{"compound": "CaZnAl", "space_group": "Imm2", "method": "BLYP", "theoretical band gap [eV]": 0.00}